Computed values

| Crystal | Symmetry | Case | Method | Remark | Formation enthalpy [eV] |
|---|---|---|---|---|---|
| GaAs | - | neutral arsenic-on-gallium antisite (As_Ga), Ga-rich case, periodic cell with 32 atoms | LDA | doubtful: it includes the strain energy of another functional's geometry | 2.57 |
| ordered TiSi0.5Ge0.5 | C2/m, #12 | neutral titanium-on-germanium antisite (Ti_Ge), +2.4% biaxial epitaxial strain on (001) (ordered-phase indexing), 36-atom simulation cell, elemental phases as reference | r²SCAN | - | -0.65 |
| ordered Mg0.25Zn0.75O | R3m, #160 | neutral missing zinc atom (V_Zn) (site 3 of 3), relative to the pure elements, supercell of 32 atoms | optB88-vdW | doubtful: it includes the strain energy of another functional's geometry | 6.04 |
| Ba2ZrTiO6 | Fm-3m | neutral Ti-on-Zr antisite, 40-atom cell, from the pure elements | MACE-MPA-0 (machine-learned potential) | - | 0.69 |